Computed values

Formula	Symmetry	System	Theory	Remark	Result
NiSr₂H₅ (1 0 0)	I4mm, No. 107	film thickness 5.2 Å	DFT (r2SCAN)	-	density of states within about 0.2 eV of the Fermi level 0.350 states/eV per atom
ZrPdAs₂	-	(100)-oriented slab, roughly 8 angstroms thick, using the ordered phase's crystallographic axes, outermost palladium atoms replaced by platinum	hybrid DFT (HSE06)	-	density of states within about 0.2 eV of the Fermi level 0.507 states/eV per atom
Au4In2Sb	R-3m	(11-20) surface, 5.4 Å film	HSE12	doubtful	density of states within about 0.2 eV of the Fermi level 0.274 states/eV per atom
AuCuO₂ (101̄0)	P6₃/mmc, No. 194	film thickness 10.3 Å	optPBE-vdW	-	density of states within about 0.2 eV of the Fermi level 0.544 states/eV per atom; largest spin moment on one atom 0.000 μB
MnP-type WP	Pnma, No. 62	-	DFT (PBEsol)	-	density of states within about 0.2 eV of the Fermi level 0.396 states/eV per atom
NbTa₂TiC₄ (1 1 0)	P4mm, No. 99	film thickness 8.8 Å	HSEsol	-	density of states within about 0.2 eV of the Fermi level 0.242 states/eV per atom
CuAgSr (112̄0)	P6̄m2, No. 187	film thickness 6.7 Å	hybrid DFT (HSE06)	doubtful	density of states within about 0.2 eV of the Fermi level 0.289 states/eV per atom
HfTiAuN	Cmcm	-	DFT (r2SCAN)	-	density of states within about 0.2 eV of the Fermi level 0.295 states/eV per atom
IrY₃ (0 1 0)	Pnma, No. 62	film thickness 9.2 Å	hybrid DFT (HSE06)	-	density of states within about 0.2 eV of the Fermi level 1.013 states/eV per atom
AgMo₃	Cmmm, No. 65	-	DFT (PBEsol)	-	density of states within about 0.2 eV of the Fermi level 0.665 states/eV per atom; mean Fermi velocity 5.866 10⁵ m/s; shear modulus (Hill average) 50.61 GPa; Young's modulus (Hill average) 141.1 GPa; Poisson's ratio (Hill average) 0.394; longitudinal speed of sound in a polycrystal 5.255 km/s
CuAu₂Ca₂ (1 0 0)	Immm, No. 71	film thickness 4.2 Å	AM05	doubtful	density of states within about 0.2 eV of the Fermi level 0.430 states/eV per atom
Y4AuAl3	P4/mmm	(110) surface, 7.6 Å film	DFT (PBEsol)	-	density of states within about 0.2 eV of the Fermi level 0.996 states/eV per atom